- Mg3HgSTe3 (space group Pmm2, #25): PBEsol d_max from S to its first coordination shell 2.634 Å
- Pt5InP (space group P4/mmm, #123), (110)-plane biaxial strain: -1%: PET-MAD-S 1.6 (machine-learned potential) strain-induced change in total energy 3.588 meV atom⁻¹, average in-plane normal stress (+ tensile, − compressive) -3.595 GPa
- Li2PbSn (space group P4/mmm), +3% uniaxial strain along [110]: PBE ⟨ε⊥⟩ -0.647 %
- ordered In0.75Ga0.25Se, 2D form, εyy = +4.8%, other strain components zero, y in-plane and ⊥ shortest lattice vector: PBE electron band mass 0.16 m_0
- Cu7Zn (space group P2/m, #10), +1.6% biaxial strain in (001), no Poisson relaxation: SevenNet-0 (machine-learned potential) strain-induced change in total energy 5.436 meV atom⁻¹, average in-plane normal stress (+ tensile, − compressive) 4.215 GPa
- Cd2MnZnS4 (space group Cm, #8): HSEsol calculated bandgap energy 1.99 eV
- In3AlP4 (space group Pmmm): RPBE V/N 22.2 Å³ per atom
- rock-salt silver chloride (space group Fm-3m, #225): r2SCAN calculated bandgap energy 1.40 eV; vs measured: band gap 3.25 eV (0 K, indirect)